Calculated properties

Compound & Space group & System & Theory & Hole conductivity effective mass (directional harmonic mean) [m0] \\
\hline
orthorhombic Pb1 S1 Se1 Sn1 & Amm2, orthorhombic & -1% [100] uniaxial strain & LDA & 0.127 \\